Calculated properties

| Crystal | Space group | Method | Remark | ΔH$_{mix}$ relative to Ba$_{3}$SiO$_{5}$ (I4/mcm) and Ba$_{3}$SnO$_{5}$ (I4/mcm) [meV per atom] |
|---|---|---|---|---|
| Ba$_{6}$SnSiO$_{10}$ | I$\bar{4}$2m, #121 | vdW-DF-cx | doubtful: it includes the strain energy of another functional's geometry | 23.82 |